Simulation summary

crystal; space group; case; theory; remark; result
HfN; Fm-3m; freestanding (110) thin film (t = 0.48 nm), number of atomic layers N = 3; DFT-r2SCAN; magnetic here, unlike the bulk, perhaps spuriously; "relaxed d_1,2 (top layer = 1) 1.526 Å; relaxed d_2,3 (top layer = 1) 1.526 Å"
HfZrO4; Pc; H interstitial defect adjacent to Ti on the Hf site, polar orthorhombic phase, Hf and Zr in alternate (001) planes, charge -3, spin 1, about C1 symmetry, nucleus: O with 2 Zr at 2.12 to 2.19 Å, 1 Ti at 2.18 Å and 1 Hf at 2.19 Å, 2.18 Å from the atom with the most spin; DD-PBE0 on HSE06 geometries; -; "¹⁷O Fermi contact term 2.30 MHz; ¹⁷O anisotropic HFCC A_aniso (A∥ = A_iso + 2A_aniso) 0.55 MHz; ¹⁷O quadrupole coupling constant -1.26 MHz; net unpaired spin inside the atomic Voronoi polyhedron 0.031 electrons"
amorphous In-Ga-Zn oxide (In:Ga:Zn = 2:1:2); -; O atom (bonded to 1 In, 1 Ga and 2 Zn at 1.95 to 2.18 Å), defect-free, quenched sample 7; r2SCAN with semicore states; "such values missed their lab check; a learned potential made the glass"; C_Q(¹⁷O) 2.39 MHz
SiH4 adsorbed on Si-terminated tetragonal MoSi2(112) precovered with 9.7 CO per nm²; -; 1.24 nm² cell; rev-vdW-DF2; "the surface itself rearranges; an adsorbed state may be short-lived; the layer has a lower arrangement that the search missed; may include a further rebuilding of the surface"; "Bader charge on the adsorbate (net) 0.05 e; adsorption-induced work function change -0.18 eV; harmonic ν_max of the adsorbate 2213 cm^-1"
amorphous InGaZnO4; -; "Zn atom (bonded to 4 O; 3.23 Å from the defect) at an O vacancy with one H 2.2 Å away (charge -1; as H on metal; the missing O was bonded to 1 Ga and 2 Zn; the metals nearest to the vacant site are Zn at 1.6 Å, Ga at 1.7 Å, Zn at 1.7 Å, Zn at 2.7 Å and Zn at 3.3 Å)"; DFT-r2SCAN; "not checked against measurements; a learned potential made the glass; it may ionize in a larger cell; metals trap two of the electrons, and in HSE06 such forms are almost never as stable as charge +1; without the cell's charged background, about 0.2 eV higher per unit of positive charge; with the core hole its sign may differ"; "Zn 1s binding energy shift in the initial-state approximation, relative to the Zn mean in the pristine film 0.11 eV; change in the atom's initial-state Zn 1s binding energy on introducing the defect 0.05 eV"
hydroxylated α-cristobalite SiO2(101) (single silanols, 4.9 OH/nm²); -; band of the O-H stretch of OH bonded to Hf and Si (one mode per cell) at the reacting site before the step O-HfCl2(OH)* + H2O → O-HfCl(OH)2* + HCl (earlier: HfCl4 binds at O-H and loses Cl as HCl, then H2O replaces the grafted group's Cl with OH, releasing HCl), supercell cross-section 1.6 nm²; DFT-PBEsol; not checked against measurements; IR band intensity per simulation cell (electric field along the surface normal) 9.0 km/mol
Ru; P6_3/mmc; ordered alloy with calcium at a site fraction x = 1/16 on the ruthenium sublattice, P-6m2 Ru15Ca cell, zero net charge, [0001] tensile loading, transverse and shear stresses relaxed; DFT-r2SCAN; run without spin, though a magnetic state lies lower at the highest stress; "volumetric strain at a tensile strain of 15% 8.7 %; volumetric strain at a tensile strain of 17.5% 10.1 %; volumetric strain at a tensile strain of 20% 11.6 %"
GaP; F-43m; recoiling P atom, bonded to 4 Ga, 144-atom cell at 0 K, kicked along [-0.2 -1 -0.57], 29° from pointing at a bonded neighbour, on a line that passes 1.1 Å from the Ga atom 2.1 Å ahead, one trajectory after a recoil of 20.6 eV; PBEsol on r2SCAN geometries; not checked against measurements; excess energy of the relaxed damaged cell over the undamaged cell 3.72 eV
third intermediate in the aqueous cleavage of the Ti-N bond of TiF3-NHTi(OH)3 (a cluster model of the oxidised surface of a nitride of Ti) by H2O2 (keeping its O-O bond); -; "3 further explicit waters, etchant at 1 mol/L, a path on which the metal first binds the new group; at this point: with the bond whole and a new group other than water on the metal"; B3LYP-D4/C-PCM; -; titanium–nitrogen separation along the bond to the leaving group 2.190 Å
shorted metal-ferroelectric-metal structure of Pca2_1 ZrO2(111) with Ru(0001) as top and bottom electrodes; -; 6 cation planes thick, hcp Ru strained to fit the film, abrupt single-domain model, polarization counted from cubic fluorite, with 1/2 O removed and 1/2 N added for each outermost cation at its top interface, polarized away from the top interface; PBEsol on r2SCAN+rVV10 geometries; the same calculation in HSE06 missed its lab check; "electron Schottky barrier height with polarization pointing away from the interface 1.31 eV; electron Schottky barrier height with polarization pointing toward the interface 1.59 eV; hole injection barrier at the electrode from which the polarization points away 2.50 eV; EF − EV at the interface that the polarisation points towards 2.23 eV"
SnF4(001); -; reaction Sn* + 4 F* + 2 HCOOH(g) → Sn vacancy + SnF2(HCOO)2(g) + 2 HF(g) at a top Sn atom (originally bonded to 6 F), 1.65 nm² cell; rev-vdW-DF2//r2SCAN+rVV10; r2SCAN+rVV10 missed its lab check on which materials etch; ΔE_rxn per atom removed (overall reaction) 2.82 eV
Ir(2,4-pentanedionate)2 surface species on (100)-oriented iridium; -; acac: acetylacetonate; RPBE//rev-vdW-DF2; the same calculation in rev-vdW-DF2 missed its lab check; formation energy ΔEf with respect to solid iridium and gaseous CH4, H2O and H2 13.21 eV
[Mn(C6H6O7)(H2O)3]⁰(aq); -; "octahedral, sextet, ligand bound by 1 alcohol OH and 2 carboxyl O, protonated at carboxyl O and coordinated alcohol O; ligand, in any protonation state: citrate"; ωB97M-V/SMD//B3LYP-D4 with 12 explicit outer waters; -; combined IAO charge of all outer-sphere H2O molecules 0.15 e
Mo(NH3)I3 adsorbed on Mo/N-terminated β-Mo2N(001); -; -; optB88-vdW//rev-vdW-DF2; "the same calculation in rev-vdW-DF2 missed its lab check; close to its periodic image, so may depend on the cell's size; some starts fell apart, so it may be short-lived"; formation energy ΔEf with respect to solid molybdenum and gaseous HI, NH3 and H2 -6.13 eV
SiC; F-43m; stretched along [100] with all other stress components relaxed to a constant 2 GPa hydrostatic tension, stress and strain in excess of their hydrostatic values; DFT-r2SCAN; -; ρv² of the slowest elastic wave at 30% elongation 22.6 GPa
c-BAs; -; Ge interstitial defect, at the global minimum of its migration energy profile; DFT-HSE06; not checked against measurements; "minimum principal component of the elastic dipole tensor for q = 0 (positive = expansive) 19.0 eV; middle principal value of the elastic dipole tensor Pij at q = 0 (positive = expands the crystal) 23.4 eV; maximum eigenvalue of the elastic dipole tensor Pij for q = 0 (positive = expansive) 41.5 eV"
bare β-Si3N4(0001); -; "Cl atom (in Cl4Si2; bonded to Si, and to Si of the surface; Cl-Si 2.41 Å, Cl-surface Si 2.15 Å; one of 2 alike) of reacted Si2Cl6 (split into Cl4Si2 (on N and Si) and 2 × Cl (on Si)), coverage 0.67 per nm²"; PBEsol ΔSCF on r2SCAN+rVV10 geometries; "its lab check passed, but had no case like this; the surface is metastable, as it has a lower form; other products may be lower"; Cl 2p3/2 BE (vs. E_vac of the adsorbate-free surface, one-point calibration to experiment) 205.56 eV
sulfur segregated at the W(001)∥TiN(001) coincidence interface; -; interfacial solute density of one atom per 0.80 nm², 8:9 surface cells in coincidence at 45°, TiN side strained by -0.2% and -0.2%; DFT-r2SCAN; "not checked against measurements; an idealized interface, with no sites tried inside the TiN"; solute free-surface segregation energy, W fracture surface vs bulk W substitutional site (negative if favourable) -6.80 eV
hydroxylated rutile SnO2(110) with 4.7 terminal OH and 4.7 bridging OH per nm²; -; reaction O-H* + Sn(NEtMe)4 → O-Sn(NEtMe)3* + HNEtMe (first ligand exchange), periodic surface cell, 1.29 nm²; r2SCAN+rVV10; "other bonds change too; sensitive to the slab's thickness"; "zero-point correction to E_ads before reaction 0.02 eV; zero-point energy correction to the reaction energy from the separated reactants to the separated products 0.04 eV"
gas-phase ligand-exchange reaction TiH3Cl + AlH3 → TiH4 + AlH2Cl; -; -; collision-limit rate theory on r2SCAN-D4//ωB97X-D3(BJ); "not checked against measurements; no saddle was found, and the real rate may be far lower; the pair may be trapped as a complex"; "upper bound on log10(k∞/cm³ molecule⁻¹ s⁻¹) at 100 °C -17.5; upper bound on log10(k∞/cm³ molecule⁻¹ s⁻¹) at 200 °C -15.7; upper bound on log10(k∞/cm³ molecule⁻¹ s⁻¹) at 300 °C -14.6; upper bound on log10(k∞/cm³ molecule⁻¹ s⁻¹) at 400 °C -13.8"
amorphous Ga-Zn-O with Ga:Zn = 1:2; -; "O atom (bonded to 1 Ga and 3 Zn; 3.08 Å from the defect) at interstitial H (charge +1; as a hydroxyl; nearest metals Zn at 2.5 Å, Zn at 2.5 Å, Zn at 2.5 Å, Zn at 2.8 Å and Zn at 2.8 Å)"; LAK on r2SCAN geometries; "such values missed their lab check; a learned potential made the glass"; C_Q(¹⁷O) -2.33 MHz
gas-phase reaction SnCl2 + (CH3)3CNH2 → Sn((CH3)3CNH)Cl + HCl; -; -; ωB97M-V//ωB97X-D3(BJ); -; "enthalpy of reaction at 298 K 72.8 kJ/mol; Gibbs free energy change for the reaction at 100 °C and 1 bar 84.6 kJ/mol; Gibbs free energy change for the reaction at 200 °C and 1 bar 88.4 kJ/mol; Gibbs free energy change for the reaction at 300 °C and 1 bar 92.2 kJ/mol; Gibbs free energy change for the reaction at 400 °C and 1 bar 95.9 kJ/mol"
S-adsorbed Ag(111) (θ = 3.5 S/nm², initially adsorbate-free surface); -; reaction H2S(g) → S(surface) + H2(g), 0.86 nm^2 surface supercell; RPBE//r2SCAN+rVV10; r2SCAN+rVV10 missed its lab check; average reaction energy from zero to this coverage 0.05 eV
free-standing monolayer 1T-PtSe2 with one Pt vacancy and one adsorbed Sr atom; -; -; RPBE on r2SCAN+rVV10 geometries; "not checked against measurements; the atom pulls one of the sheet's from its place; a trap on the path costs more to leave; from below, a trap on the path costs more to leave; leaving the opening costs more"; "crossing barrier from the upper face to the lower face, with the landed adatom as initial state 0.92 eV; through-sheet diffusion barrier from below, starting at the landing site 0.64 eV"